DFT results

r²SCAN+rVV10 gives the reaction SiCl4(g) + H* → SiCl3* + HCl(g) (exchange with a surface group; the two bonds swap partners) at a surface Ge atom next to Si on hydrogen-terminated Si(001)-2×1 surface (A = 2.36 nm² per surface cell) a length of the newly formed Si-Ge bond in the product of 2.37 Å.

r²SCAN+rVV10 gives the reaction SiMe3(NMe2) → SiMe3* + NMe2* (dissociative adsorption) on bare Ge(100), with buckled dimers (p(2×2)) (1.28 nm² cell) a length of the newly formed Si-Ge bond in the product of 2.39 Å and a length of the newly formed N-Ge bond in the product of 1.87 Å.